[r2SCAN+U] tetragonal O9 P2 V1 Zn2 in I4cm, no. 108: E above hull = 5 meV/atom, crystal density = 3.58 g/cm³
[r2SCAN with HSE06 band edges] delafossite silver aluminum oxide in R-3m, no. 166, carbon substituting for oxygen (C_O): ZPL energy for electron capture by the +1 charge state = 1.88 eV, Franck-Condon shift dFC for capture of an electron by a center of charge +1 = 0.24 eV, mean energy of the phonons coupled to electron capture by a center of charge +1 = 70 meV, lower bound on the HR factor for electron capture at charge +1 = 3.4, classical nonradiative multiphonon (NMP) barrier for electron capture in charge state +1 = 2.82 eV, Eem (radiative e⁻ capture, initial charge +1) = 1.64 eV
[hybrid DFT (HSE06)] wurtzite gallium(III) nitride in P63mc, no. 186, germanium substituting for gallium next to sulfur substituting for nitrogen (Ge_Ga–S_N): Eb (p-type limit, EF = Ev, isolated defects minus complex) = -0.75 eV, Eb (EF = Ev + Eg/2, isolated defects minus complex) = -0.75 eV, Eb (n-type limit, EF = Ec, isolated defects minus complex) = -0.75 eV, Eb (neutral defects, isolated defects minus complex) = -0.75 eV
[DFT (r2SCAN)] orthorhombic Al4 Nd1 Ni1 in Cmcm, no. 63, (010) face, terminated by half a layer of Al, with Al beneath: Al surface-atom displacement along the outward normal, referenced to the slab center = -0.34 angstrom
[hybrid DFT (HSE06)] SiC in P3m1, interstitial Si (remark: further charges may be stable): ε(+4/+2) − Ev = 0.99 eV, Ec − ε(+4/+2) = 1.64 eV, ε(+2/0) − Ev = 2.39 eV, Ec − ε(+2/0) = 0.25 eV
[r2SCAN+rVV10] tetragonal Ba1 P1 Ru1 in P4/nmm, no. 129: monolayer thickness between outermost atomic centers = 5.54 angstrom, relaxation strain of the exfoliated layer = 0.2 %, interlayer distance in the bulk crystal = 9.89 angstrom, shortest interlayer contact = 5.09 angstrom
[CCSD(T) embedded in RPA+] zirconium orthosilicate (ZrSiO4), migration of the hydrogen interstitial, zircon-type, -1 charge state (remark: this method missed its lab check): energy barrier for migration in three dimensions = 0.35 eV
[DFT (r2SCAN)] cubic boron nitride (BN) in F-43m, no. 216, hydrogen interstitial defect next to a hydrogen interstitial defect (H_i–H_i): Eb ((H_i-H_i)⁺² formed from H_i⁺¹ + H_i⁺¹, isolated defects minus complex) = -0.41 eV, Eb ((H_i-H_i)⁰ formed from H_i⁰ + H_i⁰, isolated defects minus complex) = 3.33 eV
[DFT (r2SCAN)] orthorhombic Cl1 Er1 O3 Se1 in Pnma, no. 62, (010) face, O-terminated, with ErSeOCl beneath: E_surf = 0.48 J m⁻²
[DFT (r2SCAN)] tetragonal holmium nickel borocarbide (HoNi2B2C) in I4/mmm, no. 139, (001) face, HoC-terminated, with B beneath: work function = 3.04 eV
[r2SCAN+rVV10 with HSE06 band edges] trigonal ordered MgTe0.5S0.5 in P3m1, no. 156, fluorine substituting for sulfur (F_S): 0–0 transition energy for hole capture starting from charge state 0 = 1.98 eV, reorganization energy for hole capture by the q = 0 defect = 1.05 eV, ⟨ħω⟩ (h⁺ capture, initial q = 0) = 26 meV, lower limit on the Huang–Rhys factor for hole capture by a center of charge 0 = 40.3, classical barrier for nonradiative hole capture in charge state 0 = 0.21 eV, PL peak position for radiative hole capture by the 0 charge state = 0.93 eV
[hybrid DFT (HSE06)] alpha-quartz SiO2 in P3221, S on O's site next to interstitial Cu (remark: the host may rearrange around S_O–Cu_i(-1); shallow levels aren't counted): lowest stable charge state = -1 e
[r2SCAN+rVV10 with HSE06 band edges] monoclinic vanadium(V) oxyfluoride (VOF3) in P21/c, no. 14, oxygen-on-fluorine antisite (O_F), Wyckoff 4e, x = 0.15, y = 0.64, z = 0.05, equilibrated with the competing phases the compound would decompose into: defect formation enthalpy with the Fermi energy at midgap = 1.97 eV
[hybrid DFT (HSE06)] orthorhombic barium digermanate (BaGe2O5) in Cmce, no. 64, (001) face, Ba-terminated, with 2 O beneath, from the bulk band edges: E_vac − E_CBM = 1.90 eV
[hybrid DFT (HSE06)] HfS0.481Te1.519 in P-3m1, no. 164, random alloy: separation between the VBM and the conduction-band M valley = 0.51 eV, conduction band edge near k = (0, 0.29, 0.26) relative to the VBM = 0.65 eV
[r2SCAN with HSE06 band edges] half-Heusler hafnium nickel tin in F-43m, no. 216, gallium substituting for tin (Ga_Sn), growth conditions most conducive to defect formation: formation energy (charge 0, Fermi level at VBM) = 0.63 eV, formation energy (charge -1, Fermi level at VBM) = 0.67 eV
[DFT (r2SCAN)] hexagonal Ag1 Al2 Cu1 O4 in P-6m2, no. 187, (10-10) face, CuO2-terminated, with 2 Al beneath, from the bulk band edges: E_vac − E_CBM = 3.81 eV
[hybrid DFT (HSE06)] cubic ordered GaSb0.75As0.25 in P-43m, no. 215, hydrogen interstitial defect (H_i): ε(+1/0) − Ev = 0.47 eV, Ec − ε(+1/0) = 0.00 eV
[hybrid DFT (HSE06)] hexagonal K1 Mg1 O9 P3 in P-6c2, no. 188, nitrogen substituting for oxygen (N_O), Wyckoff site 6k, x = 0.43, y = 0.28, z = 0.25 (remark: further charges may be stable): ε(0/-1) − Ev = 2.34 eV, Ec − ε(0/-1) = 4.68 eV
[hybrid DFT (HSE06)] orthorhombic Hg1 S3 Zn2 in Fdd2, no. 43, lithium substituting for mercury (Li_Hg): ε(+1/-1) − Ev = 0.24 eV, Ec − ε(+1/-1) = 1.86 eV
[r2SCAN+rVV10 with HSE06 band edges] orthorhombic Cd1 Cu2 Se2 Si1 Te2 in Fmm2, no. 42, hydrogen interstitial defect (H_i), growth conditions most conducive to defect formation: formation energy (charge +1, Fermi level at VBM) = 1.25 eV, formation energy (charge -1, Fermi level at VBM) = 2.26 eV
[r2SCAN with HSE06 band edges] tetragonal perovskite strontium hafnate, fluorine substituting for oxygen (F_O), Wyckoff position 8h (0.2, 0.7, 0), at the chemical potential limit most favourable to the defect (remark: further charges may be stable; The perfect crystal gains by a distortion that a defect or a carrier set off in another calculation, so it is probably unstable at 0 K, and these numbers are for the undistorted form): defect formation enthalpy with the Fermi energy at midgap = -1.10 eV
[DFT (r2SCAN)] tetragonal indium monoxide (InO) in I4/mmm, no. 139, self-trapped electron (remark: no self-trapped carrier was found): energy gain upon self-trapping = 0.00 eV
[hybrid DFT (HSE06)] tetragonal palladium(II) sulfide, bromine substituting for sulfur (Br_S): ε(+1/0) − Ev = 0.83 eV, Ec − ε(+1/0) = 0.02 eV
[r2SCAN+rVV10] orthorhombic Bi4 Cu1 Ni2 in Cmcm, no. 63: area-normalized exfoliation energy = 36.7 meV Å⁻², E_exf = 131 meV/atom, Fermi-level DOS of the isolated layer = 0.31 per eV per atom, monolayer WF = 4.06 eV, monolayer thickness between outermost atomic centers = 3.29 angstrom
[hybrid DFT (HSE06)] Bi2Sb2GeTe7 in P-3m1, random alloy: calculated band-gap bowing = -0.06 eV
[r2SCAN with HSE06 band edges] orthorhombic B1 O2 Se1 Y1 in Cmc21, no. 36, fluorine substituting for oxygen (F_O), 4a position with (x, y, z) = (0, 0.12, 0.52): unpaired-spin count for q = +1 = 0.00, unpaired-spin count for q = 0 = 1, unpaired-spin count for q = -1 = 0.00
[DFT (r2SCAN)] trigonal Cu2 Li1 P2 Yb1 in P-3m1, no. 164, (01-11) face, Cu-terminated, with P beneath: work function = 4.24 eV
[hybrid DFT (HSE06)] bixbyite In2O3 in Ia-3, C on O's site next to a vacancy of O (remark: shallow levels aren't counted): lowest stable charge state = 0 e
[DFT (r2SCAN)] tetragonal Ba2 O5 Se1 in I4mm, no. 107, (100) face, terminated by 2 O, with Ba2SeO beneath: E_surf = 0.59 J m⁻²
[hybrid DFT (HSE06)] tetragonal As4 Be1 Ge2 Zn1 in I-4, no. 82, beryllium-on-germanium antisite (Be_Ge), Wyckoff 2b, (x, y, z) = (0, 0, 0.5) (remark: further charges may be stable): ε(0/-1) − Ev = 0.03 eV, Ec − ε(0/-1) = 1.28 eV, ε(-1/-2) − Ev = 0.10 eV, Ec − ε(-1/-2) = 1.20 eV
[r2SCAN with HSE06 band edges] triclinic Mo2 Ru1 Se4 in P-1, no. 2, hydrogen interstitial defect (H_i): unpaired-spin count for q = +1 = 0.00, unpaired-spin count for q = 0 = 1